Computed values

We ran r²SCAN on a Ga atom (bonded to 4 O; 3.65 Å from the defect) at an O vacancy holding one H (charge +1; as H on metal; the missing O was bonded to 2 In and 2 Zn; nearest metals In at 1.9 Å, In at 2.4 Å, Zn at 2.8 Å, Zn at 2.8 Å and Zn at 3.0 Å) in amorphous InGaZnO4 (cooled at 270 K/ps) (remark: not checked against measurements; a learned potential made the glass; without the cell's charged background, about 0.2 eV higher per unit of positive charge; with the core hole its sign may differ) and found that its Ga 1s XPS binding energy shift (initial-state approximation) referenced to the mean of all Ga sites in the defect-free film is -0.35 eV and its defect-induced initial-state shift in the Ga 1s binding energy of the same atom is 0.13 eV.